{"formula": "MnSrO3", "sg": "P6_3mc", "xc": "r2SCAN+U", "magnetic moment [μB per atom]": 0.00}